{"formula": "Cu2Si2Th", "sg": "I4/mmm", "xc": "r2SCAN meta-GGA", "density [g/cm³]": 8.35, "energy above competing phases [meV/atom]": -77, "cohesive energy [eV/atom]": 5.21, "states at Fermi level [per eV per atom]": 0.27}
{"formula": "FeIr2U", "sg": "P4/mmm", "xc": "r2SCAN meta-GGA", "density [g/cm³]": 17.57, "energy above competing phases [meV/atom]": 8, "cohesive energy [eV/atom]": 6.60, "states at Fermi level [per eV per atom]": 0.75}